surface dissociation step CHCHCHCHCHCH(ad) → 2 CHCHCH(ad) on copper(111) by non-spin-polarized r2SCAN+rVV10//rev-vdW-DF2 (remark: the same calculation in rev-vdW-DF2 missed its lab check; these minima needn't be the lowest) -> Ea (forward, from the last local minimum before the TS) 0.745 eV, reverse reaction barrier, Eb,rev, from the minimum reached by downhill relaxation from the TS to the product side 0.103 eV
amorphous In-Ga-O with In:Ga = 1:1, Ga atom (bonded to 5 O; 3.29 Å from the defect) at interstitial H (charge +1; as a hydroxyl; nearest metals Ga at 2.4 Å, In at 2.6 Å, Ga at 2.9 Å, In at 3.0 Å and In at 3.2 Å) by r²SCAN (remark: such values missed their lab check; a learned potential made the glass) -> ⁷¹Ga quadrupole coupling C_Q (eQV_zz/h) -19.7 MHz, electric-field-gradient (EFG) asymmetry η 0.63
Ru(0001), with a quarter layer of O in hcp hollows (2×2), Cl atom (bonded to Hf) of intact adsorbed HfCl4, coverage 0.99 per nm² by RPBE ΔSCF on r2SCAN+rVV10 geometries (remark: not checked against measurements) -> Cl 2p3/2 core-level shift (CLS) from Cl bound to Hf in gas-phase HfCl4 after conversion to the vacuum scale by adding the adsorbate-free surface's work function -2.27 eV
reaction Ta(NH)* → TaN* + H* on N-terminated ε-TaN(10-11) by harmonic transition-state theory on rev-vdW-DF2 (remark: this method missed its lab check on barriers) -> log10 k_fwd (s⁻¹) at 200 °C 4.5, log10 k_fwd (s⁻¹) at 300 °C 6.0, log10 k_fwd (s⁻¹) at 400 °C 7.0, log10(k_rev/s⁻¹) at 300 °C, per site at unit coverages -1.6